DFT results

With r2SCAN meta-GGA, we obtain for BaLaMg2 (Pmm2, #25) a resistivity times mean free path along worst axis of 31.6 ×10⁻¹⁶ Ω m². Calculations on Au5Bi2Si2 (P-1, #2) with r2SCAN meta-GGA yield a resistivity times mean free path along worst axis of 26.4 ×10⁻¹⁶ Ω m². Calculations on Ba4RhSe (C2/m, #12) with r²SCAN+rVV10 yield a resistivity times mean free path along worst axis of 66.7 ×10⁻¹⁶ Ω m² and a spin polarisation of current of -21 %. Calculations on Hf12InAl3 (P4/mmm) with r2SCAN meta-GGA yield a resistivity times mean free path along worst axis of 18.0 ×10⁻¹⁶ Ω m². With r2SCAN meta-GGA, we obtain for HfNbSn4 (I4/mcm) a resistivity times mean free path along worst axis of 27.1 ×10⁻¹⁶ Ω m². Calculations on O12ScW4 (C2/m, #12) with r²SCAN+U yield a resistivity times mean free path along worst axis of 81.0 ×10⁻¹⁶ Ω m². Calculations on Ca3Ni6Sb4As2 (Immm) with r2SCAN meta-GGA yield a resistivity times mean free path along worst axis of 36.2 ×10⁻¹⁶ Ω m². With r2SCAN meta-GGA, we obtain for Ge3InSr3 (C2/m, #12) a resistivity times mean free path along worst axis of 169 ×10⁻¹⁶ Ω m².